DFT results

Q: What does PBEsol give for the Pb$_{3}$Sn$_{2}$SeTe$_{4}$(100) surface (space group I4/mmm, #139) (6.7 Å thick layer)?
A: The surface energy per unit area is 0.49 J m-2.

Task: estimate the MACE-MPA-0 (machine-learned potential) result for the ordered Hf$_{0.25}$Zr$_{0.5}$Ti$_{0.25}$N(11-20) surface (space group P-6m2, #187) (7.7 Å thick layer).
Answer: surface energy per unit area 2.20 J m-2

Q: What does PBEsol+SOC give for the UBiTe(100) surface (space group P4/nmm, #129) (4.3 Å thick layer)?
A: The surface energy per unit area is 0.67 J m-2.

Task: estimate the AM05 result for the ordered Mg$_{0.2}$Cd$_{0.8}$S$_{0.6}$Te$_{0.4}$(100) surface (space group I-4m2, #119) (4.3 Å thick layer) (remark: doubtful: it includes the strain energy of another functional's geometry).
Answer: surface energy per unit area 0.28 J m-2

Q: What does HSE06 give for the Ga$_{3}$Al$_{2}$N$_{2}$P$_{3}$(100) surface (space group I-4m2, #119) (3.6 Å thick layer) (remark: doubtful: it includes the strain energy of another functional's geometry)?
A: The surface energy per unit area is 0.62 J m-2.

Task: estimate the BLYP result for the LaNi$_{2}$SbN(100) surface (space group Cmcm, #63) (3.8 Å thick layer).
Answer: surface energy per unit area 0.76 J m-2

Q: What does rMS-RPBEl give for the SrNiAs$_{2}$(100) surface (space group Cmcm, #63) (8.7 Å thick layer) (remark: doubtful: it includes the strain energy of another functional's geometry)?
A: The surface energy per unit area is 0.77 J m-2.

Q: What does PBEsol give for the scandium(III) selenide(010) surface (space group Fddd, #70) (8.0 Å thick layer)?
A: The surface energy per unit area is 0.50 J m-2.

Q: What does r²SCAN+SOC give for the (11-20) surface of Y2ScN3 (space group P-3m1) (5.0 Å film) (remark: doubtful: it includes the strain energy of another functional's geometry)?
A: The surface energy per unit area is 2.78 J m-2.

Q: What does optPBE-vdW give for the (001) surface of β-LiSn (space group I41/amd) (10.7 Å film) (remark: doubtful: it includes the strain energy of another functional's geometry)?
A: The surface energy per unit area is 0.64 J m-2.

Task: estimate the r2SCAN result for the HfNi$_{3}$Zn$_{2}$(10-10) surface (space group P-3m1, #164) (7.2 Å thick layer).
Answer: surface energy per unit area 2.01 J m-2

Task: estimate the HSE06 result for the Y$_{3}$Sb$_{2}$S(10-10) surface (space group P-3m1, #164) (14.4 Å thick layer) (remark: doubtful: it includes the strain energy of another functional's geometry).
Answer: surface energy per unit area 1.36 J m-2